Simulation summary

| compound | system | theory | remark | filled Kohn-Sham level of H relative to the conduction band minimum, charge -1 [eV] |
|---|---|---|---|---|
| interstitial H in non-crystalline Ga-Sn oxide of metal ratio Ga:Sn = 1:1 | mean over sites | r2SCAN meta-GGA | a learned potential made the glass; probably too shallow; leaves out levels buried in the valence band, so may be too shallow | -1.11 |
| hydrogen interstitial (H_i) in a-In-Sn-Zn-O with In:Sn:Zn = 1:1:1 | mean over sites | HISS | a learned potential made the glass; leaves out levels buried in the valence band, so may be too shallow | -2.44 |
| interstitial H in amorphous In-Si oxide (In:Si = 5:1) | mean over sites | DD-PBE0 | a learned potential made the glass; leaves out levels buried in the valence band, so may be too shallow | -2.88 |